Computed values

low-density a-InGaZnO<sub>4</sub> model with ρ = 5.53 g·cm⁻³, O atom (neighbours Ga at 1.90 Å (which has 4 O), Zn at 1.96 Å (5 O), In at 2.07 Å (4 O); 2.66 Å from the defect) at an O vacancy (charge 0; the missing O was bonded to 4 In; nearest metals In at 2.0 Å, In at 2.1 Å, In at 2.5 Å, In at 2.5 Å and Ga at 3.5 Å) / HSE06 on r2SCAN geometries (remark: such values missed their lab check; a learned potential made the glass) / ¹⁷O quadrupolar coupling constant C_Q 4.41 MHz / EFG asymmetry parameter η 0.53
amorphous indium-gallium oxide (1:5 In:Ga), O atom (bonded to 1 In and 2 Ga at 1.92 to 2.08 Å), defect-free, quenched sample 2 / HSE06 on r2SCAN geometries (remark: such values missed their lab check; a learned potential made the glass) / ¹⁷O quadrupolar coupling constant C_Q 6.22 MHz